Calculated properties

YHfZn2 [P4/mmm] was studied in MS-B86bl, where its volume equals 20.0 Å^3/atom.
MgCdZn2TeSe3 [Cm] was studied in HSE06 (remark: doubtful: it includes the strain energy of another functional's geometry), where its ΔH_mix relative to MgCdZn2Te4 (I-42m) and MgCdZn2Se4 (I-42m) equals 11.42 meV atom⁻¹.
Within r2SCAN, CaZnGe [P63/mmc] is found to have a volume of 21.6 Å^3/atom.
Ta2O5 (tantalum pentoxide) [Cmmm] (input structure in space group P2/m) was studied in BEEF-vdW, where its ΔHf equals -2.87 eV atom⁻¹. In the lab, Ta2O5 (phase not stated) shows a formation enthalpy of -489 kcal/mol (298 K).
Cs2MoOBr5 [I4mm] ((001)-plane biaxial strain: -3%) was studied in AM05, where its volume equals 33.4 Å^3/atom.
Within rSCAN, LaCo2Al [R-3m] (remark: doubtful: it includes the strain energy of another functional's geometry) is found to have a ΔHf of -0.25 eV atom⁻¹.
Sr2AgAuO4 [C2/m] was studied in HSE06, where its isotropic aggregate VS equals 2.217 km/s and its Debye temperature derived from elastic moduli equals 295.6 K.
Within mBEEF, InAl2GaSb4 [I-4] is found to have an electron effective mass m* of 0.06 mₑ.
Within vdW-DF-cx+U, GdGaO3 (gadolinium orthogallate) [C2/m] is found to have a maximum local spin moment of 6.845 μB.
SrCaPt3Zn [R3m] (uniaxial strain ∥ [1-100]: -1.5%) was studied in r2SCAN+SOC, where its calculated band gap equals 0.00 eV.
ordered In0.2Al0.8P [R3m] was studied in PBEsol, where its volume equals 21.4 Å^3/atom.
AuCu4Sn3 [Pmm2] was studied in LDA, where its density of electronic states g(E) within roughly 0.4 eV on either side of the Fermi level equals 0.374 states/eV per atom.